Simulation summary

| Compound | Symmetry | Theory | Bulk modulus [GPa] |
|---|---|---|---|
| K2NaAu3C6 | C2/m | DFT (PBEsol) | 41 |
| AlGa₂AgY | No. 119 | PET-OMat-S (machine-learned potential) | 80 |
| CdMg6S7 | R3m | SevenNet-0 (machine-learned potential) | 54 |
| Zn₂Be₂Te₃Se | No. 5 | PET-MAD-S 1.6 (machine-learned potential) | 54 |